| formula | case | method | remark | result |
|---|---|---|---|---|
| amorphous Ta2O5 with 4.7 OH groups/nm² | Ta atom (in Cl3Ta; bonded to 3 Cl, and to 3 O of the surface) of the adsorbed product of the step O-H* + O-TaCl4* → (O)2TaCl3* + HCl (earlier: TaCl5 binds at O-H and loses Cl as HCl), adsorbed at an areal density of 0.79/nm² | r2SCAN on r2SCAN+rVV10 geometries | one small patch, and a learned potential made the glass; the surface is metastable, as it has a lower form; the product may have lower forms | Bader charge on Ta in the ground state 2.71 e; QTAIM charge of Ta in the presence of the core hole, including the hole's charge 2.49 e; change in adsorbate Bader electron population from the ground state to the core-hole state (overestimates electron transfer) 0.59 |
| excess Ta atom in non-crystalline Ni50Ta50 | initially placed in the largest voids and relaxed, averaged over sites | r2SCAN | a learned potential made the glass | atoms-in-molecules (AIM) charge on Ta at the saddle of the easiest diffusion jump 0.67 e; Bader volume of Ta at the saddle point of the lowest-barrier hop 15.7 Å3; Ta magnetic moment at the saddle point of the easiest hop 0 μ_B; Ta nearest-neighbor distance in the transition state of the easiest hop 2.43 angstrom |